First-principles data

Calculations on Al3FeMn2 (space group P4/mmm, tetragonal) with DFT (r2SCAN) yield a net moment of 0.50 μB per atom.
Calculations on CHfMgN2Zr (space group P3m1, trigonal) with DFT (r2SCAN) yield a bulk modulus of 204 GPa.